First-principles data

formula & symmetry & functional & band gap at 300 K using r2SCAN phonons [eV] \\
\hline
Sr$_2$PbZrO$_6$ & P2$_1$/c & the try's gap plus its shift to 300 K, by r²SCAN's harmonic phonons, and in part a learned potential's expansion of a structure that it relaxed and DFT didn't & 2.19 \\
Sn2GeSi & I-42d & HSE06's gap, shifted by Allen-Heine-Cardona theory (r²SCAN) and a learned potential's expansion (of a structure that only it relaxed) & 0.47 \\